W (biaxial ε_∥ = +1.5%, (110) plane) was studied in GFN1-xTB (tight binding), where its strain energy E_s equals 12.63 meV atom⁻¹ and its average in-plane stress (tensile positive) equals 7.185 GPa.

TiPtSi (F-43m) (uniaxially strained by +0.5% along [001]) was studied in GGA-PBE, where its strain energy E_s equals 0.143 meV atom⁻¹ and its applied uniaxial stress (σ > 0 for tension) equals 0.620 GPa.